Computed values

Within r²SCAN, cleavage fracture on a (111) plane decorated with Pb_Ir substitutional defects in iridium [No. 225] (Γ_Pb = 3.91 nm⁻² (1 per 4 primitive 2D cells), cell charge q = 0, cut between atomic planes spaced by 2.22 Å, post-cleavage state with Pb on the geometry-optimized surface) is found to have a Bader charge on Pb of 0.63 e, a d_min(Pb-Ir) of 2.917 Å and a height of lead relative to the outermost substrate atom of 1.06 Å.